DFT results

At the r2SCAN+rVV10 level, a free-standing (10-10) film of 4 cation layers cut from wurtzite (P63mc) ZnO (bare) (remark: not checked against measurements) shows a surface stress along the cell's 3.23 Å edge (positive if tensile) of -1.59 N/m, a surface stress perpendicular to the cell's 3.23 Å edge (positive if tensile) of -1.25 N/m and a magnitude of the shear surface stress along the cell's 3.23 Å edge of 0.00 N/m.